DFT results

r2SCAN meta-GGA predicts that Ac3BC2N in P2/m has a formation energy of -0.6 eV per atom.